{"formula": "TiSnO4", "sg": "Cmm2", "xc": "DFT (r2SCAN)", "Fröhlich coupling α of the electrons": 1.96, "binding of the electrons' large polaron [meV]": 161.0, "mass of the electrons' large polaron [mₑ]": 1.230, "Fröhlich coupling α of the holes": 2.76, "binding of the holes' large polaron [meV]": 228.5, "mass of the holes' large polaron [mₑ]": 2.921}
{"formula": "SrZnO2", "sg": "Pnma", "xc": "DFT (r2SCAN)", "Fröhlich coupling α of the electrons": 1.63, "binding of the electrons' large polaron [meV]": 97.2, "mass of the electrons' large polaron [mₑ]": 0.462, "Fröhlich coupling α of the holes": 5.45, "binding of the holes' large polaron [meV]": 350.2, "mean energy of the longitudinal polar phonons [meV]": 58}
{"formula": "AgZn2AlSe4", "sg": "I-42m", "xc": "r²SCAN+rVV10", "Fröhlich coupling α of the electrons": 0.38, "binding of the electrons' large polaron [meV]": 11.9, "mass of the electrons' large polaron [mₑ]": 0.151, "Fröhlich coupling α of the holes": 0.80, "binding of the holes' large polaron [meV]": 25.16, "mean energy of the longitudinal polar phonons [meV]": 31}
{"formula": "HgTe₂O₂F₁₀", "sg": "#15", "xc": "r²SCAN+rVV10", "Fröhlich coupling α of the electrons": 3.31, "binding of the electrons' large polaron [meV]": 129.3, "mass of the electrons' large polaron [mₑ]": 1.800, "Fröhlich coupling α of the holes": 14.36, "mean energy of the longitudinal polar phonons [meV]": 37, "static permittivity behind the polarons": 3.9}